{"formula": "Tl₃Ce₃PaS₈ (thallium cerium protactinium sulfide)", "sg": "R3̄m", "xc": "r2SCAN+rVV10", "nearest neighbours (Pa–S) [Å]": 2.74, "nearest neighbours (Ce–S) [Å]": 2.85, "nearest neighbours (Tl–S) [Å]": 3.24}